With a collision-limit estimate on r²SCAN-D4//PBE0-D3(BJ), we obtain for the gas-phase reaction Ru(EtCp)(dmpd) → Ru(EtCp) + dmpd (dmpd: 2,4-dimethylpentadienyl) (remark: not checked against measurements) a maximum possible log10 k∞ at 200 °C, k∞ in s⁻¹ of -33.1, a maximum possible log10 k∞ at 300 °C, k∞ in s⁻¹ of -23.6 and a maximum possible log10 k∞ at 400 °C, k∞ in s⁻¹ of -16.8.
Calculations on gaseous ScH(OMe)2 (name: hydridodimethoxoscandium) with ωB97X-D3(BJ) yield a Hirshfeld charge on Sc of 0.77 e, a Hirshfeld (stockholder) charge of the terminal H directly attached to the central Sc of -0.25 e and a net Hirshfeld charge per methoxo group of -0.26 e.
With HSE06, we obtain for Cl on S's site in free-standing monolayer 2H-WS2 (remark: not checked against measurements) an E_f(q=0), references Cl2 gas and α-S of 1.82 eV.
With r2SCAN, we obtain for a pair made of a substitutional platinum dopant and hydrogen at an interstitial site in Si (charge 0, Cs symmetry, local vibrational mode: the 2nd highest of 3, a bend or wag of H across its bond to Pt) a wave number within the harmonic approximation of 574 1/cm, a harmonic vibrational frequency (64-site supercell, single k-point) of 578 1/cm and a harmonic vibrational wavenumber with ³⁰Si substituted for ²⁸Si at one nearby Si atom of 573 1/cm.
With LAK on r²SCAN geometries, we obtain for an O atom (bonded to 1 In and 2 Ga; 2.81 Å from the defect) at interstitial H (charge -1; as a hydroxyl; nearest metals Ga at 2.2 Å, In at 2.6 Å, In at 2.6 Å, Zn at 2.9 Å and In at 3.4 Å) in InGaZnO4 quenched into the amorphous state at 270 K ps⁻¹ (remark: such values missed their lab check; a learned potential made the glass; it may ionize in a larger cell; metals trap two of the electrons, and in HSE06 such forms are almost never as stable as charge +1) an electric quadrupole coupling constant C_Q of the O-17 nucleus of 5.76 MHz.
Calculations on the reaction hexyne → C6H9* + H* (by C-H scission; hexyne = 3-hexyne) on clean platinum (111) surface (1.07 nm² cell) with rev-vdW-DF2//r²SCAN+rVV10 (remark: r2SCAN+rVV10 missed its lab check on barriers; its electronic state is in doubt) yield an activation barrier relative to the adsorbed state of 0.89 eV and a TS energy relative to separated reactants of -1.95 eV.
With r2SCAN, we obtain for an In atom (bonded to 6 O; 3.81 Å from the defect) at interstitial H (charge -1; as a hydroxyl; nearest metals In at 2.6 Å, In at 2.6 Å, Ga at 2.7 Å, Zn at 2.8 Å and In at 3.1 Å) in amorphous phase of In-Ga-Zn-O with 3:1:2 cation stoichiometry (remark: such values missed their lab check, which had only other elements; a learned potential made the glass; it may ionize in a larger cell; metals trap two of the electrons, and in HSE06 such forms are almost never as stable as charge +1) a ¹¹⁵In nuclear quadrupole coupling constant (C_Q) of 270 MHz and a quadrupolar asymmetry of 0.85.
Calculations on an O atom (bonded to 2 In and 1 Zn; 3.33 Å from the defect) at an O vacancy (charge 0; the missing O was bonded to 2 In and 3 Zn; nearest metals Zn at 2.0 Å, In at 2.0 Å, Zn at 2.1 Å, In at 2.2 Å and Zn at 2.5 Å) in amorphous In-Zn oxide (In:Zn = 1:2) with HSE06 on r²SCAN geometries (remark: such values missed their lab check; a learned potential made the glass; it may ionize in a larger cell) yield an electric quadrupole coupling constant C_Q of the O-17 nucleus of 3.10 MHz.